According to r²SCAN shifted to the HSE06 gap + SOC, UTl2S2Br4 [C2/m] has a calculated blueshift of the absorption onset from the bandgap of 0.11 eV, a direct absorption onset at α = 10 μm⁻¹ of 3.26 eV, an α_dir(589 nm) of 0.00 per μm and a η_max of an ideal 0.5 μm thick solar cell (direct transitions only) of 14.7 %.
According to r²SCAN shifted to the HSE06 gap, silver phosphate [R3c] has a calculated blueshift of the absorption onset from the bandgap of 0.56 eV, a direct absorption onset at α = 10 μm⁻¹ of 4.46 eV, an α_dir(589 nm) of 0.00 per μm and a η_max of an ideal 0.5 μm thick solar cell (direct transitions only) of 9.3 %.
According to r²SCAN+rVV10 shifted to the HSE06 gap, Ag2HgSiTe3Se [Cm] has a calculated blueshift of the absorption onset from the bandgap of 0.06 eV, a direct absorption onset at α = 10 μm⁻¹ of 1.88 eV, an α_dir(589 nm) of 13 per μm and a η_max of an ideal 0.5 μm thick solar cell (direct transitions only) of 28.5 %.
At the r²SCAN shifted to the HSE06 gap level, CuFeRhS4 [P4122] shows a calculated blueshift of the absorption onset from the bandgap of 0.36 eV, a direct absorption onset at α = 10 μm⁻¹ of 0.71 eV, an α_dir(589 nm) of 33 per μm and a η_max of an ideal 0.5 μm thick solar cell (direct transitions only) of 1.1 %.
According to r²SCAN+rVV10 shifted to the HSE06 gap, BeCdTe2 [Pna2_1] has a calculated blueshift of the absorption onset from the bandgap of 0.15 eV, a direct absorption onset at α = 10 μm⁻¹ of 3.47 eV, an α_dir(589 nm) of 0.00 per μm and a η_max of an ideal 0.5 μm thick solar cell (direct transitions only) of 5.8 %.
At the r²SCAN shifted to the HSE06 gap level, RuBa2O3 [Immm] shows a calculated blueshift of the absorption onset from the bandgap of 0.03 eV, a direct absorption onset at α = 10 μm⁻¹ of 1.54 eV, an α_dir(589 nm) of 19 per μm and a η_max of an ideal 0.5 μm thick solar cell (direct transitions only) of 32.1 %.
According to r²SCAN+rVV10 shifted to the HSE06 gap, Li3Mg5GeBi3 [R3m] has a calculated blueshift of the absorption onset from the bandgap of 0.21 eV, a direct absorption onset at α = 10 μm⁻¹ of 1.99 eV, an α_dir(589 nm) of 18 per μm and a η_max of an ideal 0.5 μm thick solar cell (direct transitions only) of 25.3 %.
According to r²SCAN+U shifted to the HSE06 gap, VFeTl2F6 [I4/mmm] has a calculated blueshift of the absorption onset from the bandgap of 1.00 eV, a direct absorption onset at α = 10 μm⁻¹ of 3.47 eV, an α_dir(589 nm) of 0.00 per μm and a η_max of an ideal 0.5 μm thick solar cell (direct transitions only) of 2.4 %.
According to r²SCAN+rVV10 shifted to the HSE06 gap, C4H4ClCuN2S [P-1] has a calculated blueshift of the absorption onset from the bandgap of 0.00 eV, a direct absorption onset at α = 10 μm⁻¹ of 2.69 eV, an α_dir(589 nm) of 0.00 per μm and a η_max of an ideal 0.5 μm thick solar cell (direct transitions only) of 19.2 %.
According to r²SCAN+rVV10 shifted to the HSE06 gap, Pb2Tl2Se3 [C2/m] has a calculated blueshift of the absorption onset from the bandgap of 0.75 eV, a direct absorption onset at α = 10 μm⁻¹ of 1.85 eV, an α_dir(589 nm) of 25 per μm and a η_max of an ideal 0.5 μm thick solar cell (direct transitions only) of 11.3 %.
At the r²SCAN+rVV10 shifted to the HSE06 gap level, InSeS [P2_1/c] shows a calculated blueshift of the absorption onset from the bandgap of 0.37 eV, a direct absorption onset at α = 10 μm⁻¹ of 2.80 eV, an α_dir(589 nm) of 0.00 per μm and a η_max of an ideal 0.5 μm thick solar cell (direct transitions only) of 10.8 %.
At the r²SCAN shifted to the HSE06 gap + SOC level, tungsten sulfoselenide [P-6m2] shows a calculated blueshift of the absorption onset from the bandgap of 0.73 eV, a direct absorption onset at α = 10 μm⁻¹ of 2.22 eV, an α_dir(589 nm) of 5.9 per μm and a η_max of an ideal 0.5 μm thick solar cell (direct transitions only) of 15.1 %.
At the r²SCAN+U shifted to the HSE06 gap level, CoZnAc2O6 [R-3] shows a calculated blueshift of the absorption onset from the bandgap of 0.76 eV, a direct absorption onset at α = 10 μm⁻¹ of 2.94 eV, an α_dir(589 nm) of 0.00 per μm and a η_max of an ideal 0.5 μm thick solar cell (direct transitions only) of 6.0 %.
At the r²SCAN shifted to the HSE06 gap + SOC level, Pb2K2Te2S [C2/m] shows a calculated blueshift of the absorption onset from the bandgap of 0.35 eV, a direct absorption onset at α = 10 μm⁻¹ of 1.73 eV, an α_dir(589 nm) of 15 per μm and a η_max of an ideal 0.5 μm thick solar cell (direct transitions only) of 19.3 %.
According to r²SCAN+rVV10 shifted to the HSE06 gap, HoNdGeCl2 [P3m1] (remark: 4f levels left out) has a calculated blueshift of the absorption onset from the bandgap of 0.46 eV, a direct absorption onset at α = 10 μm⁻¹ of 0.92 eV, an α_dir(589 nm) of 34 per μm and a η_max of an ideal 0.5 μm thick solar cell (direct transitions only) of 7.0 %.
At the r²SCAN+U+rVV10 shifted to the HSE06 gap level, KNaMoBr6 [P-31c] shows a calculated blueshift of the absorption onset from the bandgap of 0.23 eV, a direct absorption onset at α = 10 μm⁻¹ of 1.52 eV, an α_dir(589 nm) of 5.5 per μm and a η_max of an ideal 0.5 μm thick solar cell (direct transitions only) of 25.6 %.